According to r2SCAN meta-GGA, rhombohedral KTlO₂ (R3̄m, #166) has a formation energy from the elements of -1.18 eV/atom.

At the r²SCAN+rVV10 level, trigonal K₂Ba₄S₅ (P3̄m1, #164) shows a net magnetization of 0.00 Bohr magnetons per atom.